First-principles data

| Formula | Space group | Case | Theory | Remark | Result |
|---|---|---|---|---|---|
| Co2FeIn | Fm-3m | lattice parameters set to Co2FeAl values | PBEsol | - | Fermi velocity averaged over the Fermi surface 5.373 10⁵ m/s; largest atomic spin magnetic moment 2.672 Bohr magnetons |
| TiPd3 | Pm-3m | lattice parameters set to TiRh3 values | r2SCAN | - | Fermi velocity averaged over the Fermi surface 2.852 10⁵ m/s |
| PtCoOSe | R3m | ε_[1-100] = +1.5%, uniaxial | r2SCAN | - | Fermi velocity averaged over the Fermi surface 4.273 10⁵ m/s |
| Ta2MoLi | Fm-3m | - | PBEsol | doubtful | Fermi velocity averaged over the Fermi surface 3.625 10⁵ m/s |
| CaZnSn2 | P4/mmm | - | PBE | doubtful | Fermi velocity averaged over the Fermi surface 6.648 10⁵ m/s |
| Nb2CN | P4/mmm | +1.5% shear strain between [110] and [001] | PBE | - | Fermi velocity averaged over the Fermi surface 7.741 10⁵ m/s; strain energy per atom 1.059 meV per atom; shearing stress (τ) 2.034 GPa |
| hcp Au | - | - | LAK | - | Fermi velocity averaged over the Fermi surface 14.21 10⁵ m/s |
| ordered ScTe0.5Se0.5 | R-3m | lattice parameters set to Bi2TeSe values | PBEsol | doubtful | Fermi velocity averaged over the Fermi surface 2.356 10⁵ m/s |
| TiRu | Pm-3m | lattice parameters set to ZrRu values | PBE | doubtful | Fermi velocity averaged over the Fermi surface 4.975 10⁵ m/s |
| AgGaSn | I4mm | +2% biaxial strain in the (001) plane | PBE+D3(BJ) | doubtful | Fermi velocity averaged over the Fermi surface 10.94 10⁵ m/s |
| V2ReRu | Fm-3m | - | PBEsol | doubtful | Fermi velocity averaged over the Fermi surface 3.088 10⁵ m/s |
| MnS | P6_3/mmc | - | LDA | not the ground state; doubtful | Fermi velocity averaged over the Fermi surface 3.623 10⁵ m/s |
| Mn2PCl | P3m1 | - | LDA | - | Fermi velocity averaged over the Fermi surface 1.586 10⁵ m/s; largest atomic spin magnetic moment 3.876 Bohr magnetons |
| SnSb | P4/mmm | ε_[110] = +0.75%, uniaxial | r2SCAN | doubtful | Fermi velocity averaged over the Fermi surface 12.07 10⁵ m/s |
| HfN | P6_3/mmc | (0001)-plane biaxial strain: -3%, cell clamped out of plane | LDA | doubtful | Fermi velocity averaged over the Fermi surface 5.268 10⁵ m/s |
| delafossite PdCoO2 | R-3m | ε_[1-100] = -1.5%, uniaxial | PBE | - | Fermi velocity averaged over the Fermi surface 4.520 10⁵ m/s; strain energy per atom 1.841 meV per atom; σ (uniaxial, tension positive) -3.728 GPa |
| L11 NiCu | R-3m | - | LDA | - | Fermi velocity averaged over the Fermi surface 3.508 10⁵ m/s; largest atomic spin magnetic moment 0.000 Bohr magnetons |
| InBNSb | P3m1 | -0.75% equibiaxial strain in (11-20) | PBE | doubtful | Fermi velocity averaged over the Fermi surface 3.847 10⁵ m/s |
| SiSn | Pm-3m | - | PBE | - | Fermi velocity averaged over the Fermi surface 13.18 10⁵ m/s; total-energy difference E − E_P-3m1 222.7 meV per atom |
| fcc Cd | - | - | PBEsol+D3(BJ) | doubtful | Fermi velocity averaged over the Fermi surface 14.36 10⁵ m/s |
| fcc Nb | - | - | r2SCAN | - | Fermi velocity averaged over the Fermi surface 5.242 10⁵ m/s |
| AlCd2 | I4/mmm | lattice parameters set to AlAu2 values | r2SCAN | doubtful | Fermi velocity averaged over the Fermi surface 13.00 10⁵ m/s |
| Au2InSb | P4/mmm | - | PBE | - | Fermi velocity averaged over the Fermi surface 8.939 10⁵ m/s |
| AuAg | Pm-3m | - | PBE | doubtful | Fermi velocity averaged over the Fermi surface 11.33 10⁵ m/s; relative energy E_rel vs. the CuPt-type polymorph 31.17 meV per atom |